DFT results

- Ag₃TeS₃ (P2₁/m): PET-OMat-S (machine-learned potential) (remark: without LO-TO splitting) highest optical phonon frequency at Γ 349 1/cm
- Ni₃Pt₄In (Pmmm): GGA-PBEsol V/N 13.9 Å³/atom
- chalcopyrite silver thioaluminate (I-42d): M06-SX calculated largest gap near E_F 3.360 eV, calculated HOMO-LUMO gap 3.360 eV; vs measured: band gap = 3.13 eV (chalcopyrite)
- ordered Pt₃Ge₁.₅Si₀.₅ (C2/m), Au incorporated on the Pt sublattice (next to 3 Ge, 5 Pt and 2 Si), 1 in 18: GGA-PBEsol substitution energy 0.89 eV
- BaZn₆Si₂ (P4/mmm): HSE12s electronic DOS in a window of about ±0.4 eV centered on the Fermi energy 0.236 states/eV per atom
- PdNiGe (P4/nmm), Pb substituting for Ni, 1 in 8: OFR2 (remark: doubtful: it includes the strain energy of another functional's geometry) substitution energy 4.36 eV
- Ta3Nb3AsP5 (Cm), neutral Ta vacancy (site 1 of 3), 36-atom cell, from the pure elements: MACE-MPA-0 (machine-learned potential) E_form 2.46 eV
- CrGaB2O6 (R-3): GGA-PBEsol largest on-site spin moment 2.804 Bohr magnetons